Calculated properties

rutile GeO2 in P42/mnm, at 6 GPa / vdW-DF-cx (remark: doubtful: the differences between the cells may be largely numerical noise or rounding) / lowest zone-center optical phonon frequency (negative if imaginary): 74.82 1/cm
AuAg₂In₂ in Aea2, No. 41 / DFT-PBEsol / mass density: 10.37 g/cm³ / average nearest-neighbor distance: 2.741 Å / lattice parameter a: 7.453 Å / unit-cell edge length b: 5.812 Å / lattice parameter c: 9.502 Å / In-site bond length averaged over the 10 nearest neighbours: 3.014 Å